Simulation summary

Calculations on PdGe$_2$O$_6$ [P4$_2$/mnm] (temperature: 300, grain: 20) with r²SCAN yield a lattice thermal conductivity along c at 300 K by the Boltzmann equation in r2SCAN of 51.73 W/(m K).

Calculations on ordered Cd$_{0.5}$Zn$_{0.5}$As$_2$ [F222] (temperature: 300) with r2SCAN+rVV10 yield a lattice thermal conductivity along c at 300 K by the Boltzmann equation in r2SCAN of 4.79 W/(m K).